{"compound": "NaLiV2Se3S", "space_group": "C2/m", "system": "+3% biaxial strain in the (001) plane", "method": "PBEsol", "remark": "doubtful: the gap is so narrow that the bands may be inverted", "directionally averaged hole effective mass (harmonic mean) [mₑ]": 1.227}